Q: What does RPBE give for OH on clean Ag(111) (adsorbed as the whole molecule, 0.87 per square nanometre)?
A: The shortest bond length between an O atom of the adsorbate and an Ag atom of the surface is 2.32 angstrom.